Simulation summary

With BLYP, we obtain for a neutral Pt vacancy (site 2 of 3) in Y2RhPt5 [Pbam] (32-atom cell) a N(E) within ~0.4 eV of E<sub>F</sub> of 0.770 states/eV per atom. With SG4, we obtain for Zn at the Cu position in Sn<sub>8</sub>InCu<sub>2</sub>Au<sub>5</sub> [P-1] (sublattice concentration 1/4) a N(E) within ~0.4 eV of E<sub>F</sub> of 0.386 states/eV per atom. Calculations on a neutral vacant Co site in Ni<sub>4</sub>CoFe [Pmm2] (36-site supercell) with r²SCAN yield a N(E) within ~0.4 eV of E<sub>F</sub> of 0.841 states/eV per atom, a spin polarization near E<sub>F</sub> of -66.66 %, a total spin moment m<sub>s</sub> of the cell of 43.7 μ_B and a maximum local spin moment of 3.099 μ_B. With TASK, we obtain for ordered Sc<sub>2</sub>P<sub>0.5</sub>As<sub>0.5</sub>Bi [Imma] a N(E) within ~0.4 eV of E<sub>F</sub> of 0.148 states/eV per atom. With LDA, we obtain for C15 ZrMo2 [Fd-3m] a N(E) within ~0.4 eV of E<sub>F</sub> of 0.651 states/eV per atom. Calculations on NbTa<sub>2</sub>B<sub>4</sub> [P1] with HSE06 yield a N(E) within ~0.4 eV of E<sub>F</sub> of 0.234 states/eV per atom and a ΔE<sub>mix</sub> vs. Immm Ta<sub>3</sub>B<sub>4</sub> and Immm Nb<sub>3</sub>B<sub>4</sub> of -5.723 meV/atom. Calculations on Ti substituting for Ta (3-fold site) in Ta3AlC2 [P63/mmc] (1 in 24) with PBEsol yield a N(E) within ~0.4 eV of E<sub>F</sub> of 0.237 states/eV per atom. With PBEsol, we obtain for a neutral Hf-on-Mo antisite defect in Pd<sub>3</sub>MoHf<sub>4</sub> [P4/mmm] (32-site supercell) a N(E) within ~0.4 eV of E<sub>F</sub> of 0.857 states/eV per atom. With HSE06, we obtain for a neutral Ru-on-Ga antisite defect in GaPdRuZr [I-4m2] (32-site supercell) a N(E) within ~0.4 eV of E<sub>F</sub> of 0.298 states/eV per atom. Calculations on a neutral Pt vacancy (site 4 of 4) in ZrTi2Pt9 [P4/mmm] (24-atom cell) with r²SCAN (remark: doubtful: the average over energy may be far from the value at the Fermi level itself, and can even change the other way) yield a N(E) within ~0.4 eV of E<sub>F</sub> of 0.512 states/eV per atom. With r²SCAN, we obtain for InGe6Te8 [R-3] a N(E) within ~0.4 eV of E<sub>F</sub> of 0.345 states/eV per atom. Calculations on Sn at the vanadium position in CV<sub>2</sub> [P-3m1] (16.7% Sn substitution) with PBEsol (remark: doubtful: the average over energy may be far from the value at the Fermi level itself, and can even change the other way) yield a N(E) within ~0.4 eV of E<sub>F</sub> of 0.577 states/eV per atom.